{"formula": "amorphous Si3N4 with 4.3 NH2 and 4.3 NH per nm²", "case": "surface N atom (bonded to 3 Si, and to Zr of the adsorbate; 1.5 Å below the adsorbate-free surface's top heavy atom) beside intact adsorbed ZrCl4, coverage 0.86 per nm²", "xc": "HSE06 ΔSCF on r2SCAN+rVV10 geometries", "remark": "its lab check passed, but had no case like this; one small patch, and a learned potential made the glass; the surface is metastable, as it has a lower form", "E_B(N 1s) (adsorbate-free surface E_vac = 0, calibrated to one experimental line) [eV]": 402.08, "XPS chemical shift of N 1s from the substrate component [eV]": 1.00}
{"formula": "OH- and H-passivated Si(100)-2×1 (one of each per dimer, OH lining one side of the row and H the other)", "case": "N atom (in C5H9N2, which has no bond to the surface; bonded to 3 C; one of 2 alike) of reacted 1,3-dimethylimidazol-2-ylidene (turned into C5H9N2 (with H from the slab, with no bond to the surface)), coverage 0.85 per nm²", "xc": "PBEsol ΔSCF on r2SCAN+rVV10 geometries", "remark": "other products may be lower; less sure, as electrons probably drifted into a level that the hole pulls down", "E_B(N 1s) (adsorbate-free surface E_vac = 0, calibrated to one experimental line) [eV]": 406.83}